First-principles data

PNO4 in P21/c was studied in r2SCAN+rVV10, where its formation energy equals -1.29 eV per atom.
K3AcI6 in R-3 was studied in r2SCAN+rVV10, where its formation energy equals -1.69 eV per atom.
MgP$_2$Zn in P4/mmm, no. 123 was studied in r²SCAN, where its share of sunlight that a flat surface absorbs equals 29 %, its plasmonic quality −ε1/ε2 at 532 nm equals 0.66, its reflectance at 532 nm equals 53 % and its transmittance of daylight through a film 10 nm thick equals 53 %.
AuSn$_4$ in P4/mcc, no. 124 was studied in GGA-PBE, where its net magnetic moment equals 0.00 μB per atom.